First-principles data

According to r2SCAN with HSE06 band edges, the point defect H_i in ZrMg6O8 [Fm-3m] (remark: The perfect crystal gains by a distortion that a defect or a carrier set off in another calculation, so it is probably unstable at 0 K, and these numbers are for the undistorted form) has a zero-phonon line for hole capture in charge state 0 of 4.79 eV, an E_rel (h⁺ capture at q = 0) of 1.26 eV, a mean energy of the phonons coupled to hole capture by a centre of charge 0 of 78 meV, a lower limit on the Huang–Rhys factor for hole capture by a center of charge 0 of 16.1, a classical barrier height Eb for nonradiative h⁺ capture at q = 0 of 2.48 eV and an emission peak energy for radiative hole capture in charge state 0 of 3.53 eV. At the HSE level, the point defect O_N in cesium tetraazidopalladate(II) (Cs2Pd(N3)4) [P21/c] (4e site (0.23, 0.52, 0.08)) shows a (+/0) thermodynamic transition level above the valence band edge of 1.59 eV, a (+/0) thermodynamic transition level below the conduction band edge of 1.41 eV, a (0/-) thermodynamic transition level above the valence band edge of 1.99 eV and a (0/-) thermodynamic transition level below the conduction band edge of 1.01 eV. According to HSE, O migration by the interstitial mechanism in InP (zinc-blende, charge 0) has an activation energy for 3D migration of 2.48 eV. According to DD-RSH-CAM, O vacancy in akimotoite (MgSiO3) [R-3] has a (2+/+) thermodynamic transition level above the valence band edge of 5.54 eV, a (2+/+) thermodynamic transition level below the conduction band edge of 4.66 eV, a (+/0) thermodynamic transition level above the valence band edge of 5.77 eV, a (+/0) thermodynamic transition level below the conduction band edge of 4.44 eV, a (0/-) thermodynamic transition level above the valence band edge of 9.02 eV and a (0/-) thermodynamic transition level below the conduction band edge of 1.18 eV. At the r2SCAN with HSE06 band edges level, the point defect Ti_i in ordered Zr0.75Ti0.25O2 [I-42m] (remark: further charges may be stable) shows a (2+/+) thermodynamic transition level above the valence band edge of 3.74 eV, a (2+/+) thermodynamic transition level below the conduction band edge of 1.39 eV, a (+/0) thermodynamic transition level above the valence band edge of 4.00 eV and a (+/0) thermodynamic transition level below the conduction band edge of 1.13 eV. According to r2SCAN+rVV10, the point defect V_Cl (q = 0) in C10H12Cl2CuN4O2 [P-1] (2i, frac. coords. 0.45 0.05 0.3, μ_Cl at the Cl-rich limit) has a ΔEf of 1.75 eV. According to r2SCAN with HSE06 band edges, the point defect H_i in Nb2Ca4O9 [P21/c] (at the defect's most favorable μ limit) (remark: further charges may be stable) has a defect formation energy at mid-gap of 0.37 eV. According to r²SCAN, a neutral Co vacancy in Fe4CoGa2 [R-3m] (Co-rich) has a formation energy without structural relaxation of 0.88 eV and a change in total magnetic moment of -1 μB. According to r²SCAN, the (010) surface of Rb2ZnH4 [Pnma] (ending in H over Rb2ZnH2, from the bulk band edges) has an ionization potential of 5.19 eV. At the r2SCAN+rVV10 level, a self-trapped hole in Ag2CdSiTeSe3 [Cm] (remark: no self-trapped carrier was found) shows a self-trapping energy of 0.00 eV. According to HSE, the point defect La_Ba in V2BaTeO8 [P21/c] has a (+/0) thermodynamic transition level above the valence band edge of 2.22 eV and a (+/0) thermodynamic transition level below the conduction band edge of 1.66 eV. At the HSE06 on a learned potential's paths level, V_O migration in Sm2O2CN2 [P-3m1] (ion charge: -2, path: the easiest) shows a migration barrier Em of 0.61 eV. At the r²SCAN level, the (201) face of Zr4C3O [Cmmm] (outermost layer Zr4C3O, subsurface Zr4C3O) shows a work function φ of 2.86 eV. According to r2SCAN+U+rVV10, MnMg2Br6 [P-31m] has a formation energy from the elements of -1.56 eV atom⁻¹. At the r2SCAN with HSE06 band edges level, the point defect F_i in Mg3Ba2F10 [C2/m] shows a (+/0) thermodynamic transition level above the valence band edge of 1.25 eV, a (+/0) thermodynamic transition level below the conduction band edge of 8.23 eV, a (0/-) thermodynamic transition level above the valence band edge of 2.06 eV and a (0/-) thermodynamic transition level below the conduction band edge of 7.42 eV. According to r2SCAN with HSE06 band edges, the point defect C_N in MgB9N [R-3m] (at the defect's most favorable μ limit) has a defect formation energy at mid-gap of 0.25 eV.